Simulation summary

ωB97M-V/SMD//B3LYP-D4 run on the aqueous cleavage of the Ge-Ge bond of GeH2(GeH3)-GeH3 (a cluster model of germanium) by F⁻ with NH4⁺, 3 further explicit waters, etchant at 1 mol/L, its parts already together, an alternative to the lowest path found, direct path with no adduct (remark: this method missed its lab check; rough, as a constrained structure stands in for a saddle; ωB97M-V's barriers for Ge and SiGe are far above those from measured etch rates) finished: Gibbs energy barrier at 25 °C (largest rise from the reactants or any minimum reached first) = 169.6 kJ/mol
CCSD(T)//ωB97X-D3(BJ) run on gas-phase ion-pair formation e⁻ + SiH3(OEt) → SiH2(OEt)⁺ + H⁻ + e⁻ (remark: not checked against measurements) finished: thermochemical threshold energy at 0 K = 10.09 eV
optB88-vdW//rev-vdW-DF2 run on F adatom on Mo(321) precovered with 16.2 Si atoms per nm², 1.11 nm² cell (remark: the same calculation in rev-vdW-DF2 missed its lab check on clean surfaces; the surface itself rearranges) finished: adsorption energy (negative if bound) = -5.38 eV, change in adsorption energy from the clean surface (positive if weaker) = 0.42 eV
PBEsol ΔSCF on r2SCAN+rVV10 geometries run on OH-terminated α-cristobalite SiO2(101) bearing 4.9 single Si–OH groups per square nanometer, O atom (in C3H11HfO6Ti; bonded to Ti and Hf; accepting an H bond from O) of the adsorbed product of the step Hf-O-H* + Ti(OMe)4 → Hf-O-Ti(OMe)3* + MeOH (earlier: HfCl4 binds at O-H and loses Cl as HCl, then H2O replaces the grafted group's Cl with OH, releasing HCl (three times)), coverage 0.61 per nm² (remark: not checked against measurements; the product may have lower forms) finished: core-level O 1s binding-energy shift (relative to O bonded to C and Ti in gaseous Ti(OMe)4) = -0.77 eV
ωB97M-V//r2SCAN+rVV10 run on Ta(NMe2)5 adsorbed on amorphous Al2O3 with 7.2 OH per nm², coverage 0.45 per nm², reacted: TaC10H31N5 (with H from the surface, on O) (remark: not checked against measurements; one small patch, and a learned potential made the glass; the surface is metastable, as it has a lower form; other products may be lower) finished: reactive adsorption energy from the gas (negative if exothermic) = -2.12 eV
ωB97M-V//ωB97X-D3(BJ) run on dissociation of gaseous PtCl2(CO)2 into PtCl2(CO) and CO (remark: not checked against measurements) finished: bond dissociation energy at 0 K = 1.73 eV
optB88-vdW//r2SCAN+rVV10 run on amorphous Ta2O5 with 4.7 OH per 100 Å² of surface, reaction MoO2Br2 → MoO2Br* + Br*, 1.27 nm² cell (remark: r2SCAN+rVV10 missed its lab check on barriers; a higher saddle may lie on the way; includes a surface proton's move; one patch of a glass that a learned potential made; other bonds change too; the saddle may be that of another motion; the slab has a lower form) finished: activation barrier (from the adsorbed state) = 0.05 eV
r2SCAN+rVV10 run on clean Si(001)-2×1, with one C atom in the nearest like top site that isn't bonded to the site, reaction PH3(g) → PH2* + H* (dissociative adsorption) at the two atoms of one dimer (bare Si and bare Si), 2.36 nm² cell finished: length of the new P-Si bond in the product = 2.27 Å, length of the new H-Si bond in the product = 1.49 Å
r2SCAN+rVV10 run on perovskite SrTiO3 with 1 W for Ti and 1 Sr vacancy in 4 formula units, lowest arrangement found, stress-free, space group P1, pseudocubic axes a ≤ b ≤ c (remark: this method missed its lab check; the cell is polar, so this may be a frozen ferroelectric's response; omits the quantum motion that keeps real SrTiO3 non-polar) finished: soft-mode frequency along a = 102 cm-1, soft-mode frequency along b = 102 cm-1, soft-mode frequency along c = 126 cm-1, soft-mode share of the ionic permittivity along a = 0.45, soft-mode share of the ionic permittivity along b = 0.12, soft-mode share of the ionic permittivity along c = 0.35
LAK run on orthorhombic MgPd2 in Pnma, r2SCAN structure, axes b < a < c finished: product ρλ of resistivity and mean free path (constant mean free path, along a) = 14.2 ×10⁻¹⁶ Ω m², product ρλ of resistivity and mean free path (constant mean free path, along b) = 28.8 ×10⁻¹⁶ Ω m², product ρλ of resistivity and mean free path (constant mean free path, along c) = 15.6 ×10⁻¹⁶ Ω m², product ρλ of resistivity and mean free path (constant mean free path, from the conductivity's mean over directions) = 17.7 ×10⁻¹⁶ Ω m²
DFT (PBEsol) run on pseudomorphic Ag on Al(100) (remark: the same calculation in r2SCAN+rVV10 missed its lab check on wetting) finished: energy per atom to add monolayer 1 from the unstrained bulk metal (negative if it wets) = -0.13 eV, energy per atom to add monolayer 2 from the unstrained bulk metal = 0.07 eV, energy per atom to add monolayer 3 from the unstrained bulk metal = -0.04 eV, change in surface energy from the first monolayer, against the bulk metal = -0.27 J/m², binding energy per atom of the first monolayer against free atoms (positive if bound) = 3.22 eV, energy per atom to bury the first monolayer under the substrate's top layer = 0.08 eV
r2SCAN+rVV10 run on hydroxylated monoclinic ZrO2(-111), with 4.5 bridging OH per nm², Hf atom (in C7H11HfN; bonded to N and 5 C, and to 2 O of the surface) of the adsorbed product of the step O-H* + O-Hf(C5H5)(NMe2)2* → (O)2Hf(C5H5)(NMe2)* + HNMe2 (earlier: HfCp(NMe2)3 binds at O-H and loses NMe2 as HNMe2), coverage 0.75 per nm² (remark: the product may have lower forms) finished: bond length Hf-N = 2.12 Å, shortest bond length Hf-C = 2.53 Å, longest bond length Hf-C = 2.55 Å, shortest bond length Hf-O (to the surface) = 1.90 Å, longest bond length Hf-O (to the surface) = 1.96 Å, height above the adsorbate-free surface's top heavy atom = 1.1 Å
RPA+rSE@PBEsol//r2SCAN+rVV10 run on SiMe3Cl adsorbed on hydroxylated monoclinic HfO2(-111), with 2.3 terminal OH and 2.3 bridging OH per nm², coverage 0.76 per nm², intact (remark: not checked against measurements; at best metastable, as a reacted form is lower in r2SCAN+rVV10) finished: adsorption energy (negative if bound) = -0.83 eV
r2SCAN+rVV10//PBE0-D3(BJ) run on gas-phase reaction SiCl3OCH(CH2N(CH3)2)(CH3) → SiCl3OC(CH2)(CH3) + HN(CH3)2 (remark: not checked against measurements) finished: reaction enthalpy at 298 K = 81.4 kJ/mol
r2SCAN+rVV10 run on Y- and Ta-codoped o-ZrO2 (Pca2₁), Y at 3.12% and Ta at 3.12% of the cation sublattice, stress-free, one quasi-random Zr30YTaO64 cell finished: mean Born effective charge of Y = 4.05 e, mean Born effective charge of Zr = 5.38 e, mean Born effective charge of Ta = 6.30 e, mean Born effective charge of O = -2.68 e
r2SCAN + spin-orbit coupling run on hexagonal Ta5Ge3B in P6_3/mcm, r2SCAN structure finished: product ρλ of resistivity and mean free path (constant mean free path, along a) = 22.4 ×10⁻¹⁶ Ω m², product ρλ of resistivity and mean free path (constant mean free path, along c) = 13.8 ×10⁻¹⁶ Ω m², product ρλ of resistivity and mean free path (constant mean free path, from the conductivity's mean over directions) = 18.5 ×10⁻¹⁶ Ω m²